First-principles data

AlPt4Sc2Ge [Amm2], iridium on the platinum site (next to 1 Al, 2 Ge, 4 Pt and 4 Sc), 1 in 12 | DFT (PBEsol) | density of states within about 0.4 eV of the Fermi level: 0.352 states/eV per atom